Calculated properties

## MgSnN2 (P3m1), -2% biaxial strain in the (0001) plane
WC results
lowest zone-centre optic mode frequency (negative when imaginary): 112.3 1/cm

## PbCdSTe (Pmm2, orthorhombic)
PET-OMAD-S (machine-learned potential) results
cell volume per atom: 26.7 Å3/atom

## Na$_2$AgCuO$_4$ (Amm2, orthorhombic)
PBE results
enthalpy of formation: -0.83 eV atom⁻¹

## PbSnBr$_4$ (R$\bar{3}$m, rhombohedral)
LDA results
cell volume per atom: 31.9 Å3/atom

## Na2CdSe2O6 (R-3m)
PBE+D3(BJ) results
remark: doubtful
average electron effective mass: 2.90 mₑ

## Ga$_3$B$_2$P$_5$ (R3m, rhombohedral)
PBE results
cell volume per atom: 17.1 Å3/atom

## HfWSe$_8$ (P422, tetragonal)
MACE-MPA-0 (machine-learned potential) results
remark: without LO-TO splitting
highest Γ-point phonon frequency: 198 1/cm

## Ni$_2$GeSi (Pmc2$_1$, orthorhombic)
SevenNet-l3i5 (machine-learned potential) results
remark: without LO-TO splitting
highest Γ-point phonon frequency: 347 1/cm

## cubic Li$_2$S
r2SCAN results
crystal density: 1.656 g/cm³
mean nearest-neighbour (NN) spacing: 2.464 Å
cell length a: 5.691 Å
avg. NN distance at the Li site (8 neighbors): 2.655 Å
expt.: density = 1.63 g/cm³ (fluorite, X-ray), a = 5.7 Å (fluorite)

## Mo$_3$S$_5$Te, two-dimensional structure, both in-plane lattice constants changed by +2%
vdW-DF2 results
strain energy: 10.03 meV per atom
mean normal membrane stress (tension positive): 2.361 N/m

## TlRbAu2O4 (Amm2), on the lattice of CsRbAu2O4
HSE06@PBE results
theoretical VBM–CBM gap: 3.02 eV

## CoPtPAs (Pmm2, orthorhombic)
PBEsol results
enthalpy of formation: -0.31 eV atom⁻¹

## rutile MoO2 (P42/mnm)
PBE results
DOS within ~0.2 eV of E$_F$: 0.307 states/eV per atom
spin polarisation in the vicinity of the Fermi level: 66.78 %

## La2ScTiO6 (Fm-3m), on the lattice of La2ScAlO6
r2SCAN results
mean nearest-neighbour (NN) spacing: 2.093 Å
avg. NN distance at the Ti site (6 neighbors): 1.915 Å

## MoVS3Se (P3m1)
PBE results
remark: doubtful: it includes the strain energy of another functional's geometry
enthalpy of formation: -0.80 eV atom⁻¹

## GeSi$_4$C$_5$ (R3m, rhombohedral)
LAK results
theoretical minimum direct energy gap: 4.278 eV